First-principles data

missing O atom near the interface of amorphous HfO2 with amorphous InGa3Zn2O8 (mixed Ga/Hf/Zn coordination (1/1/1), 0.7 Å inside a-InGa3Zn2O8 from interface 1) was studied in HISS (remark: one site in one model; one charge is only metastable; the glass itself may hold the carrier; a nearby site is lower; a lower state of another sort isn't counted; includes a wider rearrangement of the stack; not converged with the cell's size; a lower structure may be missing; the same calculation in HSE06 missed its lab check), where its Fermi level above the amorphous InGa3Zn2O8 VBM at which charge states +2 and +1 have equal formation energy equals 4.43 eV.
substitutional Ge on an Ga site with added H near the amorphous Al2O3/amorphous InGa3Zn2O8 interface (in the amorphous InGa3Zn2O8, 2.1 Å away from interface 1) was studied in TASK (remark: one site in one model; a metastable level in HSE06; includes a wider rearrangement of the stack; the same calculation in HSE06 missed its lab check), where its Fermi level above the amorphous InGa3Zn2O8 VBM at which charge states +1 and 0 have equal formation energy equals 1.38 eV.